Calculated properties

| compound | symmetry | system | theory | remark | result |
|---|---|---|---|---|---|
| Ni<sub>2</sub>AuCu | No. 119 | - | PBEsol | - | magnetic moment 0.16 μB/atom |
| NbAu<sub>2</sub>Zn<sub>3</sub> | No. 123 | neutral missing Zn atom (next to 8 Au and 4 Zn), 24-atom cell, μ<sub>i</sub> = μ<sub>i</sub>(pure element) | PET-OMat-S (machine-learned potential) | - | formation energy 0.63 eV |
| Y4CoPd | C2/c | (001) surface, 7.6 Å film | r2SCAN | - | mean distance to the nearest neighbour 2.658 Å; distance between the film's outermost nuclei 5.713 Å; shortest distance between two atoms 2.524 Å |
| K<sub>2</sub>YSbS<sub>4</sub> | No. 10 | neutral missing K atom (site 1 of 2), 32-atom cell, μ<sub>i</sub> = μ<sub>i</sub>(pure element) | r2SCAN+D3(BJ) | - | formation energy 3.05 eV |
| RuPdGaAl | No. 216 | Zn dopant on a Ga site, 1 out of 8 | HSE06 | doubtful: it includes the strain energy of another functional's geometry | substitution energy -0.10 eV |
| Ti<sub>2</sub>NbCo<sub>6</sub>Pt<sub>3</sub> | No. 6 | Ni dopant on a Pt site (next to 8 Co, 2 Nb and 2 Ti), 1 out of 6 | r2SCAN | - | density of states within about 0.4 eV of the Fermi level 0.497 states/eV per atom; spin polarisation near the Fermi level -77.88 %; net spin moment of the cell 9.118 μB; largest spin moment on one atom 1.417 μB |
| Sr<sub>2</sub>Ir | No. 225 | - | PET-MAD-S 1.6 (machine-learned potential) | - | formation energy -0.12 eV/atom |
| GeCu<sub>2</sub>O<sub>4</sub> | No. 15 | B dopant on a Ge site, 1 out of 4 | HSE06 | - | calculated widest gap near the Fermi level 2.625 eV; calculated gap between filled and empty levels 0.000 eV |
| Sc3PdAl3Si2 | P-62m | (10-10) surface, 11.4 Å film | HSE06 | - | calculated band gap 0.00 eV |
| CuAg<sub>3</sub>Cd<sub>2</sub>Ge<sub>2</sub>S<sub>2</sub>Te<sub>6</sub> | No. 1 | - | r2SCAN | - | energy of mixing from Cu2CdGeSTe3 and Ag2CdGeSTe3 in the Cm structure 3.220 meV/atom |
| Ta<sub>4</sub>W<sub>3</sub> | No. 166 | Zr dopant on a Ta site (next to 4 Ta and 4 W), 1 out of 16 | r2SCAN+SOC | - | substitution energy 0.82 eV |
| Ti<sub>3</sub>CuAg<sub>2</sub>S<sub>8</sub> | No. 166 | - | r2SCAN | - | density of states within about 0.4 eV of the Fermi level 0.328 states/eV per atom; elastic constant C11 126.3 GPa; elastic constant C12 65.82 GPa; elastic constant C13 61.28 GPa; elastic constant C33 126.7 GPa; elastic constant C44 -6.30 GPa |
| Co<sub>7</sub>Pd<sub>4</sub>Ni<sub>5</sub> | No. 25 | - | LDA | - | density of states within about 0.4 eV of the Fermi level 1.216 states/eV per atom; spin polarisation near the Fermi level -68.18 %; largest spin moment on one atom 1.785 μB |
| double perovskite In<sub>2</sub>MnNiO<sub>6</sub> (0 1 0) surface | - | film thickness 5.3 Å | HSE06 | - | ionization potential 7.13 eV |
| Ti<sub>2</sub>AlN MAX phase | - | Co dopant on a Ti site, 1 out of 16 | HSE06 | - | density of states within about 0.4 eV of the Fermi level 0.283 states/eV per atom; spin polarisation near the Fermi level 2.06 %; net spin moment of the cell 2.362 μB; largest spin moment on one atom 1.949 μB |
| Ru<sub>4</sub>Ni (0 0 1) surface | No. 71 | film thickness 13.1 Å | LDA | - | work function 4.83 eV |
| AgBi2SbTe4 | I4/mmm | - | MACE-MPA-0 (machine-learned potential) | - | shear modulus (Hill average) 14.09 GPa; Young's modulus (Hill average) 37.80 GPa; elastic constant C11 90.81 GPa; elastic constant C12 19.67 GPa; elastic constant C13 15.04 GPa; elastic constant C33 77.70 GPa |
| 1T-SiTe<sub>2</sub> | - | Na dopant on a Si site, 1 out of 9 | rev-vdW-DF2 | - | density of states within about 0.4 eV of the Fermi level 0.538 states/eV per atom |
| WMn<sub>2</sub>Si | No. 65 | - | HSEsol | - | shear modulus (Hill average) 193.6 GPa; Young's modulus (Hill average) 482.3 GPa; elastic constant C11 546.1 GPa; elastic constant C12 213.6 GPa; elastic constant C13 178.8 GPa; elastic constant C33 608.8 GPa |
| YPt<sub>2</sub>Al<sub>3</sub> | No. 164 | Sn dopant on an Al site, 1 out of 27 | optB88-vdW | doubtful: it includes the strain energy of another functional's geometry | substitution energy 1.54 eV |
| Co<sub>2</sub>AgCu<sub>2</sub>Al<sub>5</sub> (0 1 0) surface | No. 8 | film thickness 8.0 Å | HSE12s | - | density of states within about 0.2 eV of the Fermi level 0.288 states/eV per atom |
| Ba<sub>3</sub>NiO<sub>4</sub> | No. 167 | Ir dopant on a Ni site, 1 out of 4 | HSE06 | - | calculated gap between filled and empty levels 1.163 eV; net spin moment of the cell 7 μB; largest spin moment on one atom 1.481 μB |
| Ta<sub>2</sub>W<sub>3</sub>Mo<sub>2</sub> | No. 12 | neutral missing W atom (next to 2 Mo, 4 Ta and 2 W), 28-atom cell, μ<sub>i</sub> = μ<sub>i</sub>(pure element) | r2SCAN | doubtful | formation energy 3.73 eV |
| RuZn4 | I4/m | Cd substituting for Zn, 1 in 20 | HSE06 | - | substitution energy 0.61 eV |